{"compound": "a shorted capacitor of polar (Pca21) Hf0.5Zr0.5O2 (111) between Si-ended CoSi2(111) electrodes", "system": "6 cation planes thick, ordered alloy, fluorite-type CoSi2 strained to fit the film, abrupt single-domain model, polarization counted from cubic fluorite, at the interface that the polarization points away from", "method": "r²SCAN+rVV10", "remark": "not checked against measurements", "N_contacts/A for Hf(film)–Co(electrode) [per nm²]": 2.2, "shortest Hf(film)–Co(electrode) distance [angstrom]": 3.10, "average Hf(film)–Co(electrode) contact distance [angstrom]": 3.10, "N_contacts/A for Zr(film)–Si(electrode) [per nm²]": 8.8, "shortest Zr(film)–Si(electrode) distance [angstrom]": 3.14, "average Zr(film)–Si(electrode) contact distance [angstrom]": 3.28}